DFT results

Calculations on the first intermediate in the aqueous cleavage of the B-O bond of BF2-OSi(OH)3 (a cluster model of borosilicate glass) by H2F3⁻ (3 further explicit waters, etchant at 1 mol/L, associative path; at this point: adduct) with ωB97M-V/SMD//B3LYP-D4 yield a B-O WBO (bond to leaving group) of 0.80, an IAO charge on the central B atom of 1.01 e and a net atomic charge of the leaving O from IAO population analysis of -0.92 e. With ωB97M-V/SMD//B3LYP-D4, we obtain for the intermediate in the aqueous cleavage of the B-O bond of B(OH)F-OSi(OH)3 (a cluster model of borosilicate glass) by two HF (3 further explicit waters, etchant at 1 mol/L, its parts already together, associative path; at this point: adduct) a B-O WBO (bond to leaving group) of 0.81, an IAO charge on the central B atom of 1.04 e and a net atomic charge of the leaving O from IAO population analysis of -0.92 e.